When Ru<sub>2</sub>FeAl [Fm-3m] (parallel spins) is calculated with HSE06, the computed electronic band gap is 0.0 eV.
When AgAu [Pmma] is calculated with HSE06, the computed electronic band gap is 0.0 eV.
When Cd<sub>3</sub>MgS<sub>2</sub>Se<sub>2</sub> [Cmmm] (uniaxial [010] strain of -0.5%) is calculated with M06, the computed electronic band gap is 1.2 eV.
We ran GW (G0W0 from r²SCAN) on Ag2ZnGeS2Se2 [Fmm2] and found that its computed electronic band gap is 1.1 eV.
We ran DD-PBE0 on Li<sub>2</sub>SnGeSe<sub>4</sub> [I-42m] and found that its computed electronic band gap is 1.8 eV.
In the lab, CrB2 (P6/mmm) shows a band gap of 0 eV (a metal, no gap). When CrB<sub>2</sub> [Cmmm] (udud magnetic order) is calculated with MGGAC, the computed electronic band gap is 0.0 eV.
We ran HSE06 on RbSeO<sub>2</sub>F [P2<sub>1</sub>/m] and found that its computed electronic band gap is 5.2 eV.
We ran HSE06 on SrCu2O3 [Cmmm] (+3.6% shear strain between [001] and [010]) and found that its computed electronic band gap is 0.0 eV.
We ran PBEsol on CoAl<sub>6</sub>Ge<sub>2</sub> [P-62m] (P-62m configuration, 42% heteroatomic pairs) and found that its computed electronic band gap is 0.0 eV.
We ran HSE06 on Sc<sub>2</sub>Ni<sub>2</sub>Ge<sub>3</sub> [Cmcm] (under biaxial strain of -0.5% in the (001) plane) and found that its computed electronic band gap is 0.0 eV.
When Ru<sub>2</sub>P<sub>2</sub>SeS [P-1] (P-1 configuration, 36% heteroatomic pairs) is calculated with M06-HF, the computed electronic band gap is 5.5 eV.
When La<sub>6</sub>IrO<sub>12</sub> [R-3] (under biaxial strain of +1% in the (0001) plane) is calculated with r²SCAN, the computed electronic band gap is 1.1 eV.